Computed values

LDA+U gives triclinic CuClI (No. 1) (P1-type order, 50% pairs of dissimilar atoms) (remark: doubtful: it includes the strain energy of another functional's geometry) a configurational energy relative to the ordered P-1 structure containing 54% unlike pairs of 10.49 meV atom⁻¹.